polar orthorhombic (Pca21) HfO2 with N on 3.12% of the anion sites and H on 3.12% of the anion sites, stress-free, Hf32O60N2H2 cell, single domain, axis 1 the long one and 3 along the polarization as counted from fluorite by r2SCAN+rVV10 => clamped-ion piezoelectric constant e33 0.59 C m⁻², internal-strain part of the piezoelectric stress constant e33 -1.67 C m⁻², frozen-ion elastic constant C33 453 GPa
polar orthorhombic (Pca21) HfO2 with Tb on 6.25% of the cation sites and compensating vacancies on 1.56% of the O sites, stress-free, one quasi-random Hf30Tb2O63 cell, single domain, axis 1 the long one and 3 along the polarization as counted from fluorite by r2SCAN+rVV10 => clamped-ion piezoelectric constant e33 0.58 C m⁻², internal-strain part of the piezoelectric stress constant e33 -1.98 C m⁻², frozen-ion elastic constant C33 442 GPa
Pr-doped polar orthorhombic HfO2 (Pca2₁) with Pr on 18.8% of cation sites and charge-compensating vacancies on 4.69% of O sites, stress-free, one quasi-random Hf26Pr6O61 cell, single domain, axis 1 the long one and 3 along the polarization as counted from fluorite by r2SCAN+rVV10 (remark: the polar phase is strongly distorted) => clamped-ion piezoelectric constant e33 0.40 C m⁻², internal-strain part of the piezoelectric stress constant e33 -1.25 C m⁻², frozen-ion elastic constant C33 411 GPa